Simulation summary

At the SevenNet-0+D3(BJ) (machine-learned potential) level, MgZrTiO₅ in Cmc2₁ shows a shear modulus (VRH average) of 56.92 GPa, an aggregate Young's modulus Y (VRH) of 151.6 GPa, a maximum zone-centre phonon frequency ω_max of the modelled cell of 726.0 cm⁻¹, an energy relative to the composition-weighted average of MgTi₂O₅ and MgZr₂O₅ in their Cmcm forms of 17.62 meV per atom, a Poisson's ratio (Hill) of 0.332 and a longitudinal wave velocity of the polycrystalline aggregate of 7.497 km s⁻¹.
According to PET-OMAD-S (machine-learned potential), KNa₂SbO₄ in I-42m has a shear modulus (VRH average) of 14.91 GPa, an aggregate Young's modulus Y (VRH) of 39.31 GPa, an elastic tensor component C11 of 88.88 GPa, an elastic tensor component C12 of 22.55 GPa, an elastic tensor component C13 of 28.96 GPa and an elastic tensor component C33 of 31.12 GPa.
At the PET-OMat-S (machine-learned potential) level, Mg₃Rh₂PtIn₃ in P-62m shows a shear modulus (VRH average) of 33.91 GPa, an aggregate Young's modulus Y (VRH) of 90.38 GPa, an elastic tensor component C11 of 154.2 GPa, an elastic tensor component C12 of 78.59 GPa, an elastic tensor component C13 of 72.37 GPa and an elastic tensor component C33 of 92.02 GPa.
At the PET-OMat-S (machine-learned potential) level, Ti₂Ir in I4/mmm shows a shear modulus (VRH average) of 88.33 GPa, an aggregate Young's modulus Y (VRH) of 226.4 GPa, an elastic tensor component C11 of 255.7 GPa, an elastic tensor component C12 of 145.7 GPa, an elastic tensor component C13 of 125.8 GPa and an elastic tensor component C33 of 251.2 GPa.